Within HSE06+D3, C4H5NO4S (space group #2) (+3% biaxial strain in the (001) plane) is found to have a maximum first-shell bond length around nitrogen of 1.044 Å.
C8H10ClN3O (space group P-1) was studied in r2SCAN+D3(BJ), where its maximum first-shell bond length around nitrogen equals 1.347 Å.
thiourea (CH4N2S) phase VI (at 6 GPa) was studied in r2SCAN+D3(BJ), where its maximum first-shell bond length around nitrogen equals 1.021 Å and its dilatation ΔV/V equals -19.66 %.
C2H9N4O4P (space group #9) (at 2 GPa) was studied in HSE06+D3, where its maximum first-shell bond length around nitrogen equals 1.033 Å and its dilatation ΔV/V equals -8.358 %.
InB3NP3 (space group Pm) (at 6 GPa) was studied in r2SCAN, where its maximum first-shell bond length around nitrogen equals 1.504 Å and its dilatation ΔV/V equals -5.569 %.
C12H10Cl2HgN2O4 (space group #2) (at 2 GPa) was studied in HSE06+D3, where its maximum first-shell bond length around nitrogen equals 1.332 Å and its dilatation ΔV/V equals -10.49 %.
Within r2SCAN+D3(BJ), C6H4ClNO (space group #4) (+1% biaxial strain in the (100) plane) is found to have a maximum first-shell bond length around nitrogen of 1.220 Å and a strain perpendicular to the (100) plane of -0.572 %.
Cl2H5N (space group #44) was studied in HSE06+D3, where its maximum first-shell bond length around nitrogen equals 1.032 Å.
Within r2SCAN+D3(BJ), C14H16Cl2N2O6 (space group #2) (at 8 GPa) is found to have a maximum first-shell bond length around nitrogen of 1.015 Å and a dilatation ΔV/V of -21.98 %.
C6H22Br4N2Sn (space group P-1) was studied in r2SCAN+D3(BJ), where its maximum first-shell bond length around nitrogen equals 1.036 Å.
N2SiSn (space group #46) (at 10 GPa) was studied in r2SCAN, where its maximum first-shell bond length around nitrogen equals 1.759 Å and its dilatation ΔV/V equals -6.066 %.
Within r2SCAN+D3(BJ), C8H6BrN3O2 (space group #2) (at 2 GPa) is found to have a maximum first-shell bond length around nitrogen of 1.426 Å and a dilatation ΔV/V of -10.07 %.
Within r2SCAN+D3(BJ), C5H5N3O (space group #2) (at 6 GPa) is found to have a maximum first-shell bond length around nitrogen of 1.332 Å and a dilatation ΔV/V of -18.36 %.
C5H5Br2N (space group #29) (at 6 GPa) was studied in r2SCAN+D3(BJ), where its maximum first-shell bond length around nitrogen equals 1.059 Å and its dilatation ΔV/V equals -20.21 %.
Within HSE06+D3, C10H15N3O8 (space group #1) (at 4 GPa) is found to have a maximum first-shell bond length around nitrogen of 1.040 Å and a dilatation ΔV/V of -13.01 %.
Within HSE06+D3, C14H14Cl2N2O4Pt (space group #15) (at 3 GPa) is found to have a maximum first-shell bond length around nitrogen of 1.339 Å and a dilatation ΔV/V of -13.63 %.
Within HSE06+D3, C16H8N2 (space group #2) (at 1 GPa) is found to have a maximum first-shell bond length around nitrogen of 1.156 Å and a dilatation ΔV/V of -7.322 %.
AlBiGaN (space group #31) (+1.2% biaxial strain in the (010) plane) was studied in r2SCAN+D3(BJ), where its maximum first-shell bond length around nitrogen equals 1.998 Å and its strain perpendicular to the (010) plane equals -0.724 %.
Within r2SCAN+D3(BJ), C4HN5 (space group #14) (+0.8% biaxial strain in the (010) plane) is found to have a maximum first-shell bond length around nitrogen of 1.339 Å.
C6H8N2O3 (space group #15) (at 6 GPa) was studied in r2SCAN+D3(BJ), where its maximum first-shell bond length around nitrogen equals 1.336 Å and its dilatation ΔV/V equals -18.21 %.
Within r2SCAN, Cr2N4TiV (space group #47) is found to have a maximum first-shell bond length around nitrogen of 2.107 Å.
Within r2SCAN+rVV10, C18H4I4N4S4 (space group P-1) (at 6 GPa) is found to have a maximum first-shell bond length around nitrogen of 1.361 Å and a dilatation ΔV/V of -19.80 %.
Within HSE06+D3, C23H25NO4 (space group #2) (at 1 GPa) is found to have a maximum first-shell bond length around nitrogen of 1.026 Å and a dilatation ΔV/V of -7.031 %.
C2In12NP3 (space group #1) (-1.2% biaxial strain in the (001) plane) was studied in r2SCAN, where its maximum first-shell bond length around nitrogen equals 2.574 Å and its strain perpendicular to the (001) plane equals 1.352 %.